First-principles data

| Formula | Case | Functional | Remark | Alloy formation energy referenced to the corresponding Al4Te2SeS and Ga4Te2SeS sheets [meV/atom] |
|---|---|---|---|---|
| Al2Ga2Te2SeS | nanosheet | DFT-LDA | doubtful: it includes the strain energy of another functional's geometry | -16.50 |